Simulation summary

| compound | symmetry | functional | result |
|---|---|---|---|
| Ba2SrAg6 | P6/mmm, No. 191 | r2SCAN | NN Ag–Ag separation 2.76 Å; nearest-neighbour bond length d(Sr–Ag) 3.50 Å; nearest-neighbour bond length d(Ba–Ag) 3.52 Å |
| Mg2Pd2In | Fdd2 | r2SCAN | nearest-neighbour bond length d(Mg–Pd) 2.68 Å; nearest-neighbour bond length d(Pd–In) 2.68 Å |
| Cs2Ca3F8 | C2/m, No. 12 | r2SCAN | nearest-neighbour bond length d(Ca–F) 2.23 Å; nearest-neighbour bond length d(Cs–F) 2.89 Å |
| Pd3Au4Bi | I4/mmm, No. 139 | r2SCAN | nearest-neighbour bond length d(Pd–Au) 2.81 Å; nearest-neighbour bond length d(Pd–Bi) 2.90 Å |